{"formula": "gas-phase dissociation CoCp(CO) → Co(CO) + Cp", "xc": "PBE0-D3(BJ)//ωB97X-D3(BJ)", "remark": "not checked against measurements", "bond dissociation energy at 0 K [eV]": 3.84}
{"formula": "gas-phase dissociation Rh(hfac)(cod) → Rh(hfac) + cod", "case": "cod: 1,5-cyclooctadiene, hfac: hexafluoroacetylacetonato", "xc": "B2GP-PLYP-D3(BJ)//ωB97X-D3(BJ)", "remark": "not checked against measurements; a ground state's spin is unsure", "bond dissociation energy at 0 K [eV]": 4.22}